formula & symmetry & theory & volume [Å³ per atom] \\
\hline
ilmenite cadmium metastannate & #148 & MACE-MPA-0+D3(BJ) (machine-learned potential) & 13.2 \\